DFT results

ordered Na0.5Li2.5Ga3.5Al0.5SbTe6 in P1 was studied in HSE06, where its computed energy band gap equals 2.00 eV.
Within r2SCAN+rVV10, wolframite-type magnesium molybdate is found to have a total magnetic moment per atom of 0.00 μB per atom.
Within r2SCAN, the (11-1) facet of Nb2Ca7O12 in P2/c is found to have a specific surface energy of 1.04 J m-2.
Within r2SCAN+rVV10, CsAg2VSeS3 in Ama2 is found to have a density of 4.38 g cm⁻³, a decomposition energy ΔEd (compound minus competing phases) of 30 meV atom⁻¹ and a cohesive energy per atom of 3.79 eV per atom.